DFT results

Calculations on the La_Hf–Si_Hf pair in monoclinic HfO₂ (P2₁/c) (lowest-energy configuration for each charge state) with DD-r²SCAN (remark: not checked against measurements) yield a lowest principal value of the elastic dipole (positive if it expands the crystal) (charge -1, Fermi level at the valence band top) of 0.4 eV, a middle principal value of the elastic dipole (positive if it expands the crystal) (charge -1, Fermi level at the valence band top) of 20.9 eV and a highest principal value of the elastic dipole (positive if it expands the crystal) (charge -1, Fermi level at the valence band top) of 23.4 eV.
With GGA-PBEsol, we obtain for the Moᵢ defect in α-quartz GeO₂ (P3₁21) (in the lowest-energy configuration along its migration path) (remark: a rival form or path lies close; the supercell may bias an open shell's anisotropy; not checked against measurements) a lowest principal value of the elastic dipole (positive if it expands the crystal) (charge +2, Fermi level at the valence band top) of 2.6 eV, a middle principal value of the elastic dipole (positive if it expands the crystal) (charge +2, Fermi level at the valence band top) of 5.8 eV and a highest principal value of the elastic dipole (positive if it expands the crystal) (charge +2, Fermi level at the valence band top) of 8.8 eV.
With r2SCAN meta-GGA, we obtain for Y on Al's site next to Zr on Al's site in alpha-Al2O3 (R-3c) (in its lowest form at each charge) (remark: the supercell may bias an open shell's anisotropy; not checked against measurements) a lowest principal value of the elastic dipole (positive if it expands the crystal) (charge -1, Fermi level at the valence band top) of 35.2 eV, a middle principal value of the elastic dipole (positive if it expands the crystal) (charge -1, Fermi level at the valence band top) of 48.0 eV and a highest principal value of the elastic dipole (positive if it expands the crystal) (charge -1, Fermi level at the valence band top) of 57.9 eV.
With r2SCAN meta-GGA, we obtain for the C_O–Mg_Si pair in α-quartz SiO₂ (P3₂21) (lowest-energy configuration for each charge state) (remark: the spin is unsure; the supercell may bias an open shell's anisotropy; not checked against measurements) a lowest principal value of the elastic dipole (positive if it expands the crystal) (charge 0) of -13.3 eV, a middle principal value of the elastic dipole (positive if it expands the crystal) (charge 0) of 0.4 eV and a highest principal value of the elastic dipole (positive if it expands the crystal) (charge 0) of 12.7 eV.
Calculations on the Al_Si–Al_Si pair in 4H-SiC (P6₃mc) (lowest-energy configuration for each charge state) with HSE06 hybrid DFT (remark: the pair may not be bound; not checked against measurements) yield a lowest principal value of the elastic dipole (positive if it expands the crystal) (charge -2, Fermi level at the valence band top) of 8.9 eV, a middle principal value of the elastic dipole (positive if it expands the crystal) (charge -2, Fermi level at the valence band top) of 9.1 eV and a highest principal value of the elastic dipole (positive if it expands the crystal) (charge -2, Fermi level at the valence band top) of 15.8 eV.
Calculations on the Cd_Ga defect in monoclinic Ga₂O₃ (lowest-energy configuration for each charge state) with DD-r²SCAN (remark: the supercell may bias an open shell's anisotropy; not checked against measurements) yield a lowest principal value of the elastic dipole (positive if it expands the crystal) (charge 0) of 10.3 eV, a middle principal value of the elastic dipole (positive if it expands the crystal) (charge 0) of 14.0 eV and a highest principal value of the elastic dipole (positive if it expands the crystal) (charge 0) of 15.7 eV.
With DD-r²SCAN, we obtain for the Mn_Ga–O_N pair in GaN (lowest-energy configuration for each charge state) (remark: not checked against measurements) a lowest principal value of the elastic dipole (positive if it expands the crystal) (charge +1, Fermi level at the valence band top) of -4.5 eV, a middle principal value of the elastic dipole (positive if it expands the crystal) (charge +1, Fermi level at the valence band top) of 5.5 eV and a highest principal value of the elastic dipole (positive if it expands the crystal) (charge +1, Fermi level at the valence band top) of 6.8 eV.
With DD-r²SCAN, we obtain for the Y_Zr–Y_Zr pair in monoclinic ZrO₂ (lowest-energy configuration for each charge state) (remark: not checked against measurements) a lowest principal value of the elastic dipole (positive if it expands the crystal) (charge 0) of 7.6 eV, a middle principal value of the elastic dipole (positive if it expands the crystal) (charge 0) of 18.4 eV and a highest principal value of the elastic dipole (positive if it expands the crystal) (charge 0) of 25.1 eV.
Calculations on the C_N–C_N pair in AlN (lowest-energy configuration for each charge state) with HSE06 hybrid DFT (remark: not checked against measurements) yield a lowest principal value of the elastic dipole (positive if it expands the crystal) (charge -1, Fermi level at the valence band top) of -0.3 eV, a middle principal value of the elastic dipole (positive if it expands the crystal) (charge -1, Fermi level at the valence band top) of 16.6 eV and a highest principal value of the elastic dipole (positive if it expands the crystal) (charge -1, Fermi level at the valence band top) of 16.6 eV.